First-principles data

At the r²SCAN level, La₆RuZn₂ (#38) shows an Im ε_inter at ħω = 0.5 eV of 104, an Im ε_inter at ħω = 0.75 eV of 80, an Im ε_inter at ħω = 1 eV of 57, an Im ε_inter at ħω = 1.25 eV of 41, an Im ε_inter at ħω = 1.5 eV of 33 and an Im ε_inter at ħω = 2 eV of 20.

At the r²SCAN level, Ta₄Nb₃Fe (#123) shows a log-log slope of magnetic moment versus volume of 2.67 and a bulk modulus of 187 GPa.